DFT results

With r2SCAN+SOC, we obtain for electrons in ThCl4 (I41/a) (remark: The electrons are so heavy that they may hop rather than move in bands, which the calculation assumes) an absolute Seebeck coefficient S(T = 900 K) at doping level N = 1e+18 cm⁻³ of -913 μV/K, an absolute Seebeck coefficient S(T = 900 K) at doping level N = 1e+19 cm⁻³ of -715 μV/K, an absolute Seebeck coefficient S(T = 900 K) at doping level N = 1e+20 cm⁻³ of -516 μV/K and an absolute Seebeck coefficient S(T = 900 K) at doping level N = 1e+21 cm⁻³ of -318 μV/K.
With DFT (r2SCAN), we obtain for Cd5OS4 (I-4m2) a C11 of 101 GPa, a C12 of 48.7 GPa, a C13 of 61.2 GPa, a C33 of 69.0 GPa, a C44 of 22.8 GPa and a C66 of 12.1 GPa.
With r2SCAN+SOC, we obtain for electron transport in SNAS (Al<sub>3</sub>NbO<sub>14</sub>Si<sub>2</sub>Sr<sub>3</sub>) (remark: The electrons are so heavy that they may hop rather than move in bands, which the calculation assumes) an absolute Seebeck coefficient S(T = 900 K) at doping level N = 1e+18 cm⁻³ of -816 μV/K, an absolute Seebeck coefficient S(T = 900 K) at doping level N = 1e+19 cm⁻³ of -618 μV/K, an absolute Seebeck coefficient S(T = 900 K) at doping level N = 1e+20 cm⁻³ of -419 μV/K and an absolute Seebeck coefficient S(T = 900 K) at doping level N = 1e+21 cm⁻³ of -216 μV/K.
With r2SCAN+rVV10, we obtain for AlBiO<sub>3</sub> (R-3) a 1D u<sub>rms</sub>(Bi) at 298 K of 0.101 Å, a 1D u<sub>rms</sub>(Al) at 298 K of 0.100 Å and a 1D u<sub>rms</sub>(O) at 298 K of 0.109 Å.
With r2SCAN+SOC, we obtain for BaP<sub>3</sub>Pt<sub>2</sub> (P2<sub>1</sub>/c) (remark: The undoped crystal's own electrons and holes change the coefficient by 10 μV/K or more up to 10¹⁸ per cm³ at 300 K, up to 10²⁰ at 600 K and up to 10²⁰ at 900 K, and the second set's often at heavier doping and lower temperature too. Those values hang on the gap, and on giving electrons and holes the same relaxation time. r2SCAN usually makes a gap too narrow. HSE06 gives these bands a gap of 0.46 eV) an intrinsic charge-carrier density (n<sub>i</sub>, 300 K) of 6.6e+17 cm⁻³, an intrinsic charge-carrier density (n<sub>i</sub>, 600 K) of 1.5e+19 cm⁻³ and an intrinsic charge-carrier density (n<sub>i</sub>, 900 K) of 6.2e+19 cm⁻³.
With r2SCAN and r2SCAN+rVV10, we obtain for HfP2Se6 (R3) a highest polar LO phonon frequency of 503 cm-1.
Calculations on B<sub>2</sub>CoMo<sub>2</sub> (Immm) with DFT (r2SCAN) yield an rms displacement u<sub>rms</sub> of Mo along [100] at T = 298 K of 0.047 Å, an rms displacement of Mo along the b axis at 298 K of 0.047 Å, a r.m.s. amplitude of thermal vibration of Mo along the c-axis at T = 298 K of 0.045 Å, an rms displacement u<sub>rms</sub> of Co along [100] at T = 298 K of 0.059 Å, an rms displacement of Co along the b axis at 298 K of 0.048 Å and a r.m.s. amplitude of thermal vibration of Co along the c-axis at T = 298 K of 0.052 Å.
With HSE06+SOC, we obtain for SrMgSn (Pnma) an intrinsic charge-carrier density (n<sub>i</sub>, 300 K) of 9.6e+18 cm⁻³, an intrinsic charge-carrier density (n<sub>i</sub>, 600 K) of 3e+19 cm⁻³ and an intrinsic charge-carrier density (n<sub>i</sub>, 900 K) of 6.4e+19 cm⁻³.